First-principles data

RbSrTaS4 in P21/m
functional: r2SCAN+rVV10 shifted to the HSE06 gap
zero-frequency electronic refractive index: 2.13
high-frequency relative permittivity: 4.52
589 nm refractive index: 2.23
Δn (long-wavelength limit): 0.060
birefringence at 589 nm: 0.073
Abbe no.: 14

Pu2F5 in C2/c
functional: r2SCAN shifted to the HSE06 gap
zero-frequency electronic refractive index: 2.14
high-frequency relative permittivity: 4.58
Δn (long-wavelength limit): 0.720
birefringence at 589 nm: 1.150
direct-transition absorption onset at α = 1 × 10⁴ cm⁻¹: 1.53 eV
computed absorption onset relative to the band gap: 0.01 eV

GaI2 (gallium diiodide) in R3c
functional: r2SCAN+rVV10 shifted to the HSE06 gap
zero-frequency electronic refractive index: 2.25
high-frequency relative permittivity: 5.04
589 nm refractive index: 2.38
Δn (long-wavelength limit): 0.045
birefringence at 589 nm: 0.055
Abbe no.: 12

Na2MgSn2Se6 in C2/m
functional: r2SCAN+rVV10 shifted to the HSE06 gap
zero-frequency electronic refractive index: 2.61
high-frequency relative permittivity: 6.79
589 nm refractive index: 3.03
Δn (long-wavelength limit): 0.221
birefringence at 589 nm: 0.499
direct-transition absorption onset at α = 1 × 10⁴ cm⁻¹: 2.05 eV

La3AsTe6 in Cmc21
functional: r2SCAN+rVV10 shifted to the HSE06 gap
zero-frequency electronic refractive index: 3.23
high-frequency relative permittivity: 10.4
589 nm refractive index: 3.86
Δn (long-wavelength limit): 0.289
birefringence at 589 nm: 1.493
direct-transition absorption onset at α = 1 × 10⁴ cm⁻¹: 1.26 eV

Tl2Pd2O7 in Fd-3m
functional: r2SCAN shifted to the HSE06 gap
zero-frequency electronic refractive index: 2.86
high-frequency relative permittivity: 8.17
589 nm refractive index: 3.13
direct-transition absorption onset at α = 1 × 10⁴ cm⁻¹: 3.06 eV
computed absorption onset relative to the band gap: 0.51 eV
direct-transition absorption onset at α = 10 × 10⁴ cm⁻¹: 3.23 eV

Ra2CeTaO6 in C2/m
functional: r2SCAN+U shifted to the HSE06 gap
zero-frequency electronic refractive index: 2.00
high-frequency relative permittivity: 4.00
589 nm refractive index: 2.04
Δn (long-wavelength limit): 0.004
birefringence at 589 nm: 0.004
direct-transition absorption onset at α = 1 × 10⁴ cm⁻¹: 4.54 eV

Na3MoF7 in Cm
functional: r2SCAN+U shifted to the HSE06 gap
zero-frequency electronic refractive index: 1.48
high-frequency relative permittivity: 2.20
589 nm refractive index: 1.50
Δn (long-wavelength limit): 0.026
birefringence at 589 nm: 0.029
Abbe no.: 52